{"formula": "isolated oxygen adatom on an unsupported 2H-MoTe2 monolayer", "xc": "dielectric-dependent range-separated hybrid r²SCAN", "remark": "the defect holds the carrier little better than the perfect sheet does; the same atoms are lower as another defect; a charge is only barely stable; such values missed their lab check", "acceptor ionization energy (0/-) [eV]": 1.74, "(0/-) level's depth below the conduction band minimum [eV]": 0.17, "ε(0/-1) vs. vacuum [eV]": -3.66}
{"formula": "zinc-blende AlP", "sg": "F-43m", "case": "interstitial W", "xc": "HSE06", "remark": "a lower state may be missing; spin-orbit coupling matters here, and is left out; less sure for a partly filled d or f shell; a charge may not be stable; this method missed its lab check", "(3+/2+) level relative to the valence band maximum [eV]": 0.14, "(3+/2+) level's depth below the conduction band minimum [eV]": 2.15}